samarium iron germanide SmFeGe (P4/nmm)
functional: r²SCAN
magnetic moment per atom: 2.82 μB/atom

niobium molybdenum oxide Nb2MoO8 (Cmm2), +3% biaxial strain in the (001) plane
functional: MGGAC
remark: doubtful
effective mass of electrons: 2.50 m_0